Simulation summary

single Ta atom adsorbed on clean AlN(10-10) | r²SCAN+rVV10 | minimum adatom–N distance at the TS of the lowest-barrier hop 1.81 Å | adatom z coordinate at the saddle point of the easiest hop, with the clean surface's topmost atom at z = 0 1.72 Å | net Bader charge at the saddle point of the lowest-energy hopping path 0.29 e | unsigned Hirshfeld spin moment of the adatom in the transition state for the easiest hop 2.12 Bohr magnetons
single Zr atom adsorbed on clean TiN(100) | r²SCAN+rVV10 (remark: the program warned about an electronic state) | minimum adatom–N distance at the TS of the lowest-barrier hop 2.04 Å | adatom z coordinate at the saddle point of the easiest hop, with the clean surface's topmost atom at z = 0 1.89 Å | net Bader charge at the saddle point of the lowest-energy hopping path 0.58 e | unsigned Hirshfeld spin moment of the adatom in the transition state for the easiest hop 0.36 Bohr magnetons
a single Cu adatom on bare GaN(10-10) | r²SCAN+rVV10 | shortest distance to an N atom at the most stable adsorption site 1.90 Å | perpendicular height over the clean surface's highest atom, in the most favorable site 1.44 Å | q_Bader at the most stable adsorption site 0.22 e | Hirshfeld spin moment (absolute value) of the adsorbed atom at its global-minimum adsorption site 0.48 Bohr magnetons